- cubic boron phosphide, zinc dopant on a boron site, chemical potentials referenced to the elemental phases: r2SCAN with HSE06 band edges (remark: not checked against measurements) formation energy (E$_F$ = E$_g$/2) 2.81 eV, most stable charge state with the Fermi level at midgap -1 e
- β-Ga2O3 (space group C2/m), C on Ga's site, on the 4i site with 4 O neighbours at a mean 1.85 Å, with the pure elements as reservoirs: r2SCAN with HSE06 band edges (remark: not checked against measurements) formation energy (E$_F$ = E$_g$/2) 3.18 eV, most stable charge state with the Fermi level at midgap 1 e
- ceria (CeO2) (space group Fm-3m), F on O's site, with the pure elements as reservoirs: r2SCAN with HSE06 band edges (remark: not checked against measurements) formation energy (E$_F$ = E$_g$/2) -2.17 eV, most stable charge state with the Fermi level at midgap 1 e
- A-lanthanum oxide, sulfur dopant on an oxygen site, 1a site coordinated by 6 La and 6 O, average neighbour distance 2.94 Å, with elemental reservoirs: rev-vdW-DF2 with HSE06 band edges (remark: not checked against measurements) formation energy (E$_F$ = E$_g$/2) 2.26 eV, most stable charge state with the Fermi level at midgap 0.00 e